Q: What does HSE06 hybrid DFT give for a (001)-oriented surface of MoSn2O6 (space group P42/mnm, #136) (14.6 Å slab) (remark: doubtful)?
A: The electron affinity is 4.01 eV.

Task: estimate the r2SCAN meta-GGA result for a (100)-oriented surface of Rb4GaI5 (space group I4, #79) (11.2 Å slab).
Answer: electron affinity 1.48 eV

Q: What does HSEsol+SOC give for the (100) surface of Cu2HgSiS4 (space group I-42m) (13.5 Å film)?
A: The electron affinity is 6.24 eV.

Q: What does rev-vdW-DF2 give for a (010)-oriented surface of Sc3GaN4 (space group C2/m, #12) (7.8 Å slab)?
A: The electron affinity is 3.18 eV.